Formula, Case, Theory, Remark, Energy relative to AbC AcA stacking [meV per unit cell], Interlayer spacing between the facing atomic planes [Å], Electrostatic potential step (vacuum above minus below) [mV]
antiparallel bilayer of H-WTe2 on ZrS2 with its upper layer shifted 5/12 of the cell's long diagonal from AbC CbC stacking, "sites lettered from the bottom, anions in capitals, strained to a common lattice, AbC AcA is at 1/3", r²SCAN+rVV10, "not checked against measurements; rough, as the gap is nearly or fully closed", 12.59, 3.299, 448.6